formula, space group, case, method, remark, surface energy [J/m2]
(100) monoclinic Co-Ni-Al compound CoNi2Al4 surface, No. 12, 13.1-Å-thick slab, r²SCAN, -, 1.67
(11-20) rhombohedral Ag-Al compound AgAl6 surface, No. 166, 5.7-Å-thick slab, HSE, doubtful: it includes the strain energy of another functional's geometry, 0.94
VAu3, P63/mmc, "(0001) surface, 9.2 Å film", LDA, not the ground state; doubtful: it includes the strain energy of another functional's geometry, 1.68
AgTlO2, R-3m, "(11-20) surface, 8.6 Å film", r²SCAN, -, 0.62
(10-10) rhombohedral Mo-Co-Al compound Mo3Co3Al2 surface, No. 155, 8.0-Å-thick slab, EAM (force field), -, 1.65
(010) monoclinic magnesium tantalum nitride Mg2TaN3 surface, No. 12, 13.9-Å-thick slab, PET-MAD-S 1.6 (machine-learned potential), -, 3.33
(010) orthorhombic calcium silver antimonide CaAgSb surface, No. 62, 4.6-Å-thick slab, LDA, doubtful: it includes the strain energy of another functional's geometry, 0.93
(0001) hexagonal silver telluride Ag3Te surface, No. 194, 9.5-Å-thick slab, GGA-PBEsol, -, 0.62
(101) tetragonal ordered TiIn0.8Al0.2 surface, No. 123, 5.8-Å-thick slab, r²SCAN, -, 1.77
Ti5Ni7, P-3m1, "(10-10) surface, 12.4 Å film", r²SCAN, -, 2.29
(100) tetragonal Rh-Pt compound Rh8Pt surface, No. 139, 8.1-Å-thick slab, TM, doubtful: it includes the strain energy of another functional's geometry, 3.05
(001) monoclinic Ir2O2F3 surface, No. 15, 5.4-Å-thick slab, r²SCAN, -, 1.59
(100) orthorhombic MgPb2SSe2 surface, No. 44, 8.1-Å-thick slab, r2SCAN+SOC, doubtful: it includes the strain energy of another functional's geometry, 0.39
Ta2NbRu, Fm-3m, "(110) surface, 13.5 Å film", HSE, doubtful: it includes the strain energy of another functional's geometry, 2.73
(110) tetragonal Ti-Ru-Au compound Ti2RuAu surface, No. 123, 4.3-Å-thick slab, HSE, doubtful: it includes the strain energy of another functional's geometry, 1.78
(001) monoclinic Ag-Cu compound Ag4Cu surface, No. 12, 11.4-Å-thick slab, BEEF-vdW, doubtful: it includes the strain energy of another functional's geometry, 0.85
KLuO2, P63/mmc, "(11-20) surface, 6.7 Å film", r²SCAN, -, 1.15
(11-20) hexagonal Hf4GeC2Bi surface, No. 187, 8.3-Å-thick slab, HSE, doubtful: it includes the strain energy of another functional's geometry, 1.88
(110) orthorhombic Rb2PdCl3I surface, No. 38, 4.1-Å-thick slab, r²SCAN, -, 0.15
(001) tetragonal Fe-Pt compound FePt2 surface, No. 139, 5.7-Å-thick slab, MEAM (force field), -, 2.25
(110) cubic K2GeF6 surface, -, 8.7-Å-thick slab, SevenNet-l3i5 (machine-learned potential), -, 0.19
(001) monoclinic Au-Pd-Sn compound Au2Pd3Sn2 surface, No. 12, 19.6-Å-thick slab, OFR2, doubtful: it includes the strain energy of another functional's geometry, 0.93
(110) monoclinic barium hafnium oxide Ba2Hf3O8 surface, No. 12, 11.4-Å-thick slab, r²SCAN, -, 0.96
(100) monoclinic V-Pd compound V5Pd7 surface, No. 12, 12.2-Å-thick slab, HSE, doubtful: it includes the strain energy of another functional's geometry, 2.09